Computed values

Task: estimate the rev-vdW-DF2 result for ZnGe2O3 [P4/nmm].
Answer: formation energy -1.17 eV per atom

Task: estimate the MS2 result for ordered CdS0.1Se0.8Te0.1 [Cm] (remark: doubtful: it includes the strain energy of another functional's geometry).
Answer: formation energy -0.56 eV per atom

Task: estimate the vdW-DF-cx result for FeCoMnNi [Pmmm] (remark: not the ground state).
Answer: formation energy 0.04 eV per atom

Q: What does LDA give for a nanosheet of ZrSnSe4?
A: The formation energy is -0.72 eV per atom.

Task: estimate the LDA result for SrTi2GeO6 [P4/mmm] (remark: doubtful: it includes the strain energy of another functional's geometry).
Answer: formation energy -2.98 eV per atom

Q: What does PBEsol give for ordered Nb0.5Ta0.5C [R-3m]?
A: The formation energy is -0.66 eV per atom.

Q: What does MACE-MPA-0 (machine-learned potential) give for CoFe3B2 [Fmm2]?
A: The formation energy is -0.30 eV per atom.

Q: What does MACE-MPA-0+D3(BJ) (machine-learned potential) give for GaAl6As7 [R3m]?
A: The formation energy is -0.41 eV per atom.

Task: estimate the PBE result for ordered Hf0.5Zr0.25Ti0.25S2 [I-42m].
Answer: formation energy -1.31 eV per atom

Task: estimate the PBE result for SnSi2C3 [P3m1] (remark: doubtful: it includes the strain energy of another functional's geometry).
Answer: formation energy 0.27 eV per atom

Task: estimate the r2SCAN result for BaPbTi2O6 [Amm2].
Answer: formation energy -2.97 eV per atom

Q: What does PBEsol+D3(BJ) give for CdSiN2 [R3m]?
A: The formation energy is -0.26 eV per atom.

Task: estimate the PBEsol result for Mg3STe2 [P-3m1].
Answer: formation energy -0.98 eV per atom

Task: estimate the PBEsol result for ordered K0.5Li0.5Ge [Imm2].
Answer: formation energy 0.16 eV per atom

Q: What does PBE give for ordered Ge0.875Sn0.125 [P3m1]?
A: The formation energy is 0.04 eV per atom.

Q: What does PBE+SOC give for zinc-blende Si0.5Ge0.5 (remark: doubtful: it includes the strain energy of another functional's geometry)?
A: The formation energy is 0.05 eV per atom.

Q: What does MACE-MPA-0 (machine-learned potential) give for BaZr3O6 [P4/mmm]?
A: The formation energy is -2.85 eV per atom.

Q: What does PBE give for TiVRe [Imma] (remark: doubtful: it includes the strain energy of another functional's geometry)?
A: The formation energy is -0.27 eV per atom.

Task: estimate the revPBE result for Li2SO4 [Cmcm] (remark: doubtful: it includes the strain energy of another functional's geometry).
Answer: formation energy -1.66 eV per atom
Experiment gives Li2SO4 (β, P21/c) a formation enthalpy of -343.33 kcal/mol.

Task: estimate the PET-OMat-S (machine-learned potential) result for B2NP [P3m1].
Answer: formation energy -0.28 eV per atom

Q: What does MACE-MPA-0 (machine-learned potential) give for HfSn [P213]?
A: The formation energy is -0.28 eV per atom.

Q: What does r2SCAN give for ZrTa7Si8 [Amm2] (remark: doubtful: it includes the strain energy of another functional's geometry)?
A: The formation energy is -0.27 eV per atom.

Q: What does PET-OMAD-S+D3(BJ) (machine-learned potential) give for Ga4Se3S [P3m1]?
A: The formation energy is -0.56 eV per atom.

Task: estimate the PBE result for Sr2TiMnO6 [P4/mmm] (remark: doubtful: it includes the strain energy of another functional's geometry).
Answer: formation energy -2.72 eV per atom

Task: estimate the r2SCAN+D3(BJ) result for ordered WSe1.5Te0.5 [P3m1].
Answer: formation energy -0.46 eV per atom

Q: What does PBE+D3(BJ) give for ordered ZrS0.75Se0.75Te0.5 [Pm]?
A: The formation energy is -1.20 eV per atom.

Task: estimate the PBEsol result for ZrSiO4 [P2].
Answer: formation energy -3.05 eV per atom
When ZrSiO4 (zircon, I41/amd) is measured, the formation enthalpy is -2033.4 kJ/mol.

Task: estimate the PBEsol result for Mn3AlC [Pm-3m] (FM spin arrangement) (remark: doubtful: it includes the strain energy of another functional's geometry).
Answer: formation energy -0.21 eV per atom

Task: estimate the PBEsol result for Co3Pt2Si10 [I4/mmm].
Answer: formation energy -0.57 eV per atom

Q: What does PBEsol give for Cd5MgS2Se4 [P3m1]?
A: The formation energy is -0.68 eV per atom.

Task: estimate the PBE result for Bi2RuFeO6 [R3] (remark: doubtful: it includes the strain energy of another functional's geometry).
Answer: formation energy -1.03 eV per atom

Task: estimate the PBE result for TiHfCN [R3m] (remark: doubtful: it includes the strain energy of another functional's geometry).
Answer: formation energy -1.34 eV per atom